First-principles data

r2SCAN gives La$_{2}$MgNi$_{4}$Sn$_{3}$ (P$\bar{4}$m2) a 5s-projected electron count per Sn site in the occupied bands of 1.4, a centroid of the occupied Sn 5s PDOS (E$_{F}$ = 0) of -7.74 eV, a 5p-projected electron count per Sn site in the occupied bands of 3.1 and a centroid of the occupied Sn 5p PDOS (E$_{F}$ = 0) of -2.73 eV.

r2SCAN predicts that LiScPaS$_{4}$ (Imma) has a 3d-projected electron count per Sc site in the occupied bands of 1.5, a 6d-projected electron count per Pa site in the occupied bands of 2.3, a 5f-projected electron count per Pa site in the occupied bands of 1.8, an occupied Pa 5f band centre relative to the VBM of -1.43 eV, a 3p-projected electron count per S site in the occupied bands of 4.7 and an occupied S 3p band centre relative to the VBM of -3.73 eV.

r2SCAN+U+rVV10 gives BaCa$_{2}$MnCl$_{8}$ (P2/m) a 5p-projected electron count per Ba site in the occupied bands of 6.0, an occupied Ba 5p band centre relative to the VBM of -10.99 eV, a 3d-projected electron count per Mn site in the occupied bands of 5.2, an occupied Mn 3d band centre relative to the VBM of -2.59 eV, a 3p-projected electron count per Cl site in the occupied bands of 5.8 and an occupied Cl 3p band centre relative to the VBM of -1.86 eV.

r2SCAN+rVV10 predicts that BaLa$_{5}$S$_{6}$ (C2/m) has a 5p-projected electron count per Ba site in the occupied bands of 5.9, a centroid of the occupied Ba 5p PDOS (E$_{F}$ = 0) of -13.79 eV, a 5d-projected electron count per La site in the occupied bands of 2.1, a 4f-projected electron count per La site in the occupied bands of 0.2, a centroid of the occupied La 4f PDOS (E$_{F}$ = 0) of -2.59 eV and a 3p-projected electron count per S site in the occupied bands of 4.6.

r2SCAN gives K$_{4}$SnO$_{3}$ (Pbca) a 3p-projected electron count per K site in the occupied bands of 5.9, an occupied K 3p band centre relative to the VBM of -13.90 eV, a 5s-projected electron count per Sn site in the occupied bands of 1.2, an occupied Sn 5s band centre relative to the VBM of -5.10 eV, a 5p-projected electron count per Sn site in the occupied bands of 1.5 and an occupied Sn 5p band centre relative to the VBM of -2.35 eV.

r2SCAN gives Fe$_{2}$NiPt$_{3}$ (Cmmm) a 3d-projected electron count per Fe site in the occupied bands of 6.4, a centroid of the occupied Fe 3d PDOS (E$_{F}$ = 0) of -3.83 eV, a 3d-projected electron count per Ni site in the occupied bands of 8.8, a centroid of the occupied Ni 3d PDOS (E$_{F}$ = 0) of -2.09 eV, a 5d-projected electron count per Pt site in the occupied bands of 9.0 and a centroid of the occupied Pt 5d PDOS (E$_{F}$ = 0) of -3.91 eV.

r2SCAN+U predicts that Ba$_{2}$Cu(PO$_{4}$)$_{2}$ (C2/m) has a 2p-projected electron count per O site in the occupied bands of 5.1 and an occupied O 2p band centre relative to the VBM of -2.57 eV.

r2SCAN gives BaRuZn$_{2}$In (P4/mmm) a 5s-projected electron count per In site in the occupied bands of 1.5, a centroid of the occupied In 5s PDOS (E$_{F}$ = 0) of -5.30 eV, a 5p-projected electron count per In site in the occupied bands of 2.6 and a centroid of the occupied In 5p PDOS (E$_{F}$ = 0) of -2.00 eV.

r2SCAN predicts that V$_{6}$Fe$_{7}$ (R$\bar{3}$m) has a 3d-projected electron count per V site in the occupied bands of 3.9, a centroid of the occupied V 3d PDOS (E$_{F}$ = 0) of -1.93 eV, a 3d-projected electron count per Fe site in the occupied bands of 6.8 and a centroid of the occupied Fe 3d PDOS (E$_{F}$ = 0) of -2.69 eV.

r2SCAN gives Y$_{4}$Ni$_{3}$Pt (Pm) a 4d-projected electron count per Y site in the occupied bands of 2.1, a centroid of the occupied Y 4d PDOS (E$_{F}$ = 0) of -2.15 eV, a 3d-projected electron count per Ni site in the occupied bands of 8.9, a centroid of the occupied Ni 3d PDOS (E$_{F}$ = 0) of -1.73 eV, a 5d-projected electron count per Pt site in the occupied bands of 9.0 and a centroid of the occupied Pt 5d PDOS (E$_{F}$ = 0) of -3.83 eV.

r2SCAN predicts that PbCe2Si2S8 (Cc) has a 3p-projected electron count per Si site in the occupied bands of 2.2, a 3p-projected electron count per S site in the occupied bands of 4.6 and an occupied S 3p band centre relative to the VBM of -3.16 eV.

r2SCAN predicts that RbMoO2(AsO4) (Fddd) has a 4p-projected electron count per Rb site in the occupied bands of 6.0, an occupied Rb 4p band centre relative to the VBM of -8.15 eV, a 4d-projected electron count per Mo site in the occupied bands of 3.4, an occupied Mo 4d band centre relative to the VBM of -3.77 eV, a 4s-projected electron count per As site in the occupied bands of 0.5 and an occupied As 4s band centre relative to the VBM of -8.41 eV.